Simulation summary

fcc elemental silver, (001) surface plane, 6.2-Å-thick slab by PBEsol -> density of states within about 0.2 eV of the Fermi energy 0.342 states/eV per atom
rock-salt zirconium monocarbide, (001) surface plane, 11.8-Å-thick slab by r²SCAN -> density of states within about 0.2 eV of the Fermi energy 0.143 states/eV per atom
hexagonal PtAu (space group P$\bar{6}$m2, no. 187), (11$\bar{2}$0) surface plane, 9.7-Å-thick slab by PBE (remark: doubtful) -> density of states within about 0.2 eV of the Fermi energy 0.654 states/eV per atom
hexagonal niobium monosulfide (space group P$\bar{6}$m2, no. 187), (11$\bar{2}$0) surface plane, 6.5-Å-thick slab by PBEsol -> density of states within about 0.2 eV of the Fermi energy 0.656 states/eV per atom
orthorhombic Ag$_{3}$Sn by PBEsol -> density of states within about 0.2 eV of the Fermi energy 0.256 states/eV per atom
InBi, (100) film, about 10 Å thick by LDA (VWN) -> density of states within about 0.2 eV of the Fermi energy 0.410 states/eV per atom
B2 ruthenium aluminide, (110) surface plane, 10.6-Å-thick slab by r²SCAN+D3(BJ)+SOC -> density of states within about 0.2 eV of the Fermi energy 0.932 states/eV per atom
cubic nickel hydride (space group Fm$\bar{3}$m, no. 225), (001) surface plane, 11.0-Å-thick slab by PBEsol (remark: doubtful) -> density of states within about 0.2 eV of the Fermi energy 0.479 states/eV per atom
trigonal praseodymium sesquioxide (space group P$\bar{3}$m1, no. 164) by WC -> density of states within about 0.2 eV of the Fermi energy 1.865 states/eV per atom, spin polarization ratio near the Fermi energy 100 %, maximum spin magnetic moment on a single atom 1.908 Bohr magnetons
cadmium(II) oxide, slab cut parallel to the (001) plane, thickness: approx. 12 Å by revPBE (remark: doubtful) -> density of states within about 0.2 eV of the Fermi energy 0.049 states/eV per atom
Zr, (10-10) film, about 11 Å thick, with Nb for the outermost Zr by PBEsol -> density of states within about 0.2 eV of the Fermi energy 1.619 states/eV per atom
rock-salt HfN (space group Fm-3m), (001) surface, 4.5 Å film by PBEsol -> density of states within about 0.2 eV of the Fermi energy 0.469 states/eV per atom
NbC (space group P63/mmc), (10-10) surface, 12.8 Å film by LDA -> density of states within about 0.2 eV of the Fermi energy 0.499 states/eV per atom
orthorhombic NbMoSe$_{4}$ (space group Pmmn, no. 59), two-dimensional structure, 1-layer by PBE+D3(BJ) -> density of states within about 0.2 eV of the Fermi energy 0.682 states/eV per atom
orthorhombic indium(III) antimonide (space group Imm2, no. 44), (100) surface plane, 14.0-Å-thick slab by PBE (remark: doubtful) -> density of states within about 0.2 eV of the Fermi energy 0.437 states/eV per atom
face-centered cubic aluminum by vdW-DF-cx -> density of states within about 0.2 eV of the Fermi energy 0.392 states/eV per atom, average Fermi velocity 15.01 10⁵ m/s
orthorhombic WMo$_{2}$ (space group Fmmm, no. 69) by LDA -> density of states within about 0.2 eV of the Fermi energy 0.584 states/eV per atom
Nb$_{2}$Mn, slab cut parallel to the (0001) plane, roughly 11 Å in thickness, a {111} face of the cubic parent, outermost niobium substituted with tantalum by PBEsol -> density of states within about 0.2 eV of the Fermi energy 1.011 states/eV per atom
tetragonal Ba-122 (space group I4/mmm, no. 139), (100) surface plane, 5.9-Å-thick slab by PBEsol -> density of states within about 0.2 eV of the Fermi energy 0.959 states/eV per atom, spin polarization ratio near the Fermi energy -17.50 %, maximum spin magnetic moment on a single atom 1.925 Bohr magnetons
MnP-type PdSi (space group Pnma), (100) surface, 11.1 Å film by PBE -> density of states within about 0.2 eV of the Fermi energy 0.414 states/eV per atom
trigonal In$_{6}$PSb$_{5}$ (space group P$\bar{3}$m1, no. 164), (10$\bar{1}$0) surface plane, 3.7-Å-thick slab by PBE (remark: doubtful) -> density of states within about 0.2 eV of the Fermi energy 0.598 states/eV per atom
fluorite-type cobalt disilicide, (111) surface plane, 15.3-Å-thick slab by PBEsol -> density of states within about 0.2 eV of the Fermi energy 0.475 states/eV per atom
Fe$_{2}$Co$_{4}$Ni, slab cut parallel to the (100) plane, approximately 10 Å thick, indexed in the unit cell of the ordered structure by r²SCAN -> density of states within about 0.2 eV of the Fermi energy 0.787 states/eV per atom, spin polarization ratio near the Fermi energy -64.75 %, maximum spin magnetic moment on a single atom 3.002 Bohr magnetons
orthorhombic VWN$_{2}$ (space group Imm2, no. 44) by BLYP -> density of states within about 0.2 eV of the Fermi energy 0.526 states/eV per atom, average Fermi velocity 3.817 10⁵ m/s
monoclinic Hf$_{2}$SSe$_{2}$Te (space group Pm, no. 6), two-dimensional structure, 1-layer by PBE+D3(BJ) (remark: doubtful) -> density of states within about 0.2 eV of the Fermi energy 0.100 states/eV per atom
CoGa2 (space group P4/mmm), (001) surface, 22.8 Å film by r²SCAN -> density of states within about 0.2 eV of the Fermi energy 0.437 states/eV per atom
SnSiGe2 (space group R3m) by PBE+D3(BJ) (remark: doubtful) -> density of states within about 0.2 eV of the Fermi energy 0.047 states/eV per atom
rhombohedral RuPdSi$_{4}$ (space group R$\bar{3}$m, no. 166) by PBE -> density of states within about 0.2 eV of the Fermi energy 0.363 states/eV per atom
TaGe2 (space group P6222), (0001) surface, 9.0 Å film by PBEsol -> density of states within about 0.2 eV of the Fermi energy 0.838 states/eV per atom
orthorhombic cesium monosilicide (space group Cmcm, no. 63) by SCAN -> density of states within about 0.2 eV of the Fermi energy 0.546 states/eV per atom, average Fermi velocity 3.374 10⁵ m/s
monoclinic NbSnS$_{2}$Se$_{2}$ (space group Pm, no. 6) by rev-vdW-DF2 -> density of states within about 0.2 eV of the Fermi energy 0.401 states/eV per atom
3R-tantalum(IV) sulfide (space group R3m, no. 160), two-dimensional structure, 1-layer by PBE -> density of states within about 0.2 eV of the Fermi energy 0.738 states/eV per atom